| crystal | symmetry | method | result |
|---|---|---|---|
| La3In2Ga | P-3m1 | r2SCAN | interband ε2 at 3 eV 9.9; interband ε2 at 5 eV 6.0 |
| cubic Mn₂TaSi | Fm-3m, #225 | r2SCAN | interband ε2 at 0.5 eV 26; interband ε2 at 0.75 eV 5.7; interband ε2 at 1 eV 1.4; interband ε2 at 1.25 eV 3.1; interband ε2 at 1.5 eV 7.1; interband ε2 at 2 eV 18 |
| tetragonal ordered Mg₂.₅Zn₀.₅In₂ | P4/mmm, #123 | r2SCAN | interband ε2 at 0.5 eV 53; interband ε2 at 0.75 eV 18; interband ε2 at 1 eV 13; interband ε2 at 1.25 eV 42; interband ε2 at 1.5 eV 21; interband ε2 at 2 eV 26 |
| tetragonal La₃HfPd₁₂ | P4/mmm, #123 | r2SCAN | interband ε2 at 0.5 eV 24; interband ε2 at 0.75 eV 7.8; interband ε2 at 1 eV 3.4; interband ε2 at 1.25 eV 2.7; interband ε2 at 1.5 eV 2.8; interband ε2 at 2 eV 22 |
| BaPd3Al5 | Cmcm | r2SCAN | interband ε2 at 0.5 eV 79; interband ε2 at 0.75 eV 55; interband ε2 at 1 eV 34; interband ε2 at 1.25 eV 26; interband ε2 at 1.5 eV 20; interband ε2 at 2 eV 9.7 |
| rhombohedral Y₄IrAg₃ | R-3m, #166 | r2SCAN | interband ε2 at 3 eV 8.4; interband ε2 at 5 eV 7.7 |
| orthorhombic Ni₃AuN | Pmmm, #47 | r2SCAN | interband ε2 at 3 eV 13; interband ε2 at 5 eV 6.3 |
| rhombohedral NaAgCl₃ | R-3c, #167 | r2SCAN | interband ε2 at 3 eV 0.50; interband ε2 at 5 eV 0.03 |